First-principles data

1. Ga vacancy near the SiO2/GaN(1-100) interface, 6.3 Å deep in GaN, measured from interface 1, 4-fold coordinated by N: TASK (remark: one site in one model; the defect moves or rebonds away from this site; the same calculation in HSE06 missed its lab check) ε(+3/0) − E_VBM, GaN 0.13 eV
2. C on Ga's site with added H near the interface of Si3N4 on the polar faces of GaN, in the GaN, 3.7 Å away from interface 1 with Si3N4, gallium face (0001): HISS (remark: one site in one model; a metastable level in HSE06; the passivant doesn't stay bonded at the defect; the same calculation in HSE06 missed its lab check) ε(+2/+1) − E_VBM, GaN 2.53 eV, ε(+1/0) − E_VBM, GaN 2.22 eV
3. O on N's site with added H near the interface of Al2O3 on GaN(0001), in the GaN, 4.1 Å away from interface 1 with Al2O3, gallium face (0001): hybrid DFT (HSE06) (remark: one site in one model; the passivant doesn't stay bonded at the defect; its depth differs with its charge; this method missed its lab check) ε(+2/0) − E_VBM, GaN 2.52 eV